First-principles data

| Formula | Case | Method | Remark | Result |
|---|---|---|---|---|
| gas-phase ligand exchange BH(CH3)2 + BH3 → 2 BH2CH3 | - | CCSD(T)//ωB97X-D3(BJ) | not checked against measurements | reaction enthalpy at 298 K 0.8 kJ/mol |
| gas-phase conversion of WOF4 to WO(PH2)F3 via protonolysis by PH3 with release of HF | - | ωB97M-V//ωB97X-D3(BJ) | this method missed its lab check on transition metals' reaction enthalpies | reaction enthalpy at 298 K 104.7 kJ/mol; Gibbs energy of reaction at 100 °C and 1 bar 103.4 kJ/mol; Gibbs energy of reaction at 200 °C and 1 bar 102.6 kJ/mol; Gibbs energy of reaction at 300 °C and 1 bar 101.7 kJ/mol; Gibbs energy of reaction at 400 °C and 1 bar 100.6 kJ/mol |
| the gas-phase ligand exchange WH2Cp2 + AlI3 → WHCp2I + AlHI2 | - | PW6B95-D3(BJ)//ωB97X-D3(BJ) | not checked against measurements | reaction enthalpy at 298 K 48.4 kJ/mol |
| vapor-phase oxidative addition (OA) step Ru(PF3)4 + HCl → RuHCl(PF3)4 | - | r2SCAN-D4//ωB97X-D3(BJ) | the same calculation in ωB97M-V missed its lab check on transition metals' reaction enthalpies | reaction enthalpy at 298 K -182.6 kJ/mol |
| vapor-phase oxidative addition (OA) step MoI4 + CH4 → MoH(CH3)I4 | - | r2SCAN-D4//ωB97X-D3(BJ) | the same calculation in ωB97M-V missed its lab check on transition metals' reaction enthalpies | reaction enthalpy at 298 K 186.9 kJ/mol |
| gas-phase conversion of SiF4 to SiF3NHN(CH3)2 via protonolysis by (CH3)2NNH2 with release of HF | - | ωB97M-V//ωB97X-D3(BJ) | - | reaction enthalpy at 298 K 62.9 kJ/mol; Gibbs energy of reaction at 100 °C and 1 bar 67.5 kJ/mol; Gibbs energy of reaction at 200 °C and 1 bar 69.3 kJ/mol; Gibbs energy of reaction at 300 °C and 1 bar 71.0 kJ/mol; Gibbs energy of reaction at 400 °C and 1 bar 72.7 kJ/mol |
| the gas-phase ligand exchange MoO2(C2H5)Br + Zn(C2H5)2 → MoO2(C2H5)2 + Zn(C2H5)Br | - | CCSD(T)//ωB97X-D3(BJ) | not checked against measurements | reaction enthalpy at 298 K -28.4 kJ/mol |
| the gas-phase abstraction Co(tmeda)Cl2 + O → Co(CH3N(CH2)CH2CH2N(CH3)CH3)Cl2 + OH | tmeda: tetramethylethylenediamine | ωB97M-V//ωB97X-D3(BJ) | this method missed its lab check on transition metals' reaction enthalpies; spin-contaminated | reaction enthalpy at 298 K -64.9 kJ/mol; Gibbs energy of reaction at 100 °C and 1 bar -71.1 kJ/mol; Gibbs energy of reaction at 200 °C and 1 bar -73.0 kJ/mol; Gibbs energy of reaction at 300 °C and 1 bar -75.1 kJ/mol; Gibbs energy of reaction at 400 °C and 1 bar -77.1 kJ/mol |
| gas-phase ligand exchange SiBr4 + Al(N(CH3)2)3 → SiBr3N(CH3)2 + Al(N(CH3)2)2Br | - | PBE0-D3(BJ)//ωB97X-D3(BJ) | not checked against measurements | reaction enthalpy at 298 K -78.5 kJ/mol |
| exchange reaction RhCl(PF3)2(g) + SiH2I2(g) → RhI(PF3)2(g) + SiH2ClI(g) | - | CCSD(T)//ωB97X-D3(BJ) | not checked against measurements | reaction enthalpy at 298 K -49.8 kJ/mol |
| vapor-phase conversion of MoBr4 to Mo(CH3N(CH3)NH)Br3 by protonolysis with (CH3)2NNH2 (byproduct HBr) | - | r2SCAN-D4//ωB97X-D3(BJ) | the same calculation in ωB97M-V missed its lab check on transition metals' reaction enthalpies | reaction enthalpy at 298 K -9.3 kJ/mol |
| the gas-phase protolysis Al(CH3O)F2 + CH3OH → Al(CH3O)2F + HF | - | PBE0-D3(BJ)//ωB97X-D3(BJ) | - | reaction enthalpy at 298 K 43.7 kJ/mol |
| abstraction reaction Nb(CH3O)5 + OH → Nb(CH3O)4(HCHO) + H2O in the gas phase | - | r2SCAN-D4//ωB97X-D3(BJ) | the same calculation in ωB97M-V missed its lab check on transition metals' reaction enthalpies | reaction enthalpy at 298 K -114.7 kJ/mol |
| exchange reaction MoH2Cl3(g) + SiH4(g) → MoH3Cl2(g) + SiH3Cl(g) | - | ωB97M-V//ωB97X-D3(BJ) | not checked against measurements | reaction enthalpy at 298 K 10.3 kJ/mol; Gibbs energy of reaction at 100 °C and 1 bar 8.9 kJ/mol; Gibbs energy of reaction at 200 °C and 1 bar 8.1 kJ/mol; Gibbs energy of reaction at 300 °C and 1 bar 7.4 kJ/mol; Gibbs energy of reaction at 400 °C and 1 bar 6.5 kJ/mol |
| gas-phase reaction CH3CH2NCH2 → C2H5 + CH2N | - | optB88-vdW//PBE0-D3(BJ) | - | reaction enthalpy at 298 K 293.6 kJ/mol |
| the gas-phase ligand exchange NbH2F3 + AlH3 → NbH3F2 + AlH2F | - | ωB97M-V//ωB97X-D3(BJ) | not checked against measurements | reaction enthalpy at 298 K -65.2 kJ/mol; Gibbs energy of reaction at 100 °C and 1 bar -70.2 kJ/mol; Gibbs energy of reaction at 200 °C and 1 bar -71.6 kJ/mol; Gibbs energy of reaction at 300 °C and 1 bar -73.0 kJ/mol; Gibbs energy of reaction at 400 °C and 1 bar -74.3 kJ/mol |